Computed values

| formula | space group | method | mass density [g/cm^3] | ΔE vs. competing phases [meV atom⁻¹] | cohesive energy of the solid [eV per atom] |
|---|---|---|---|---|---|
| CuB₉N₉I | P3 | r²SCAN+rVV10 | 3.10 | 19 | 6.54 |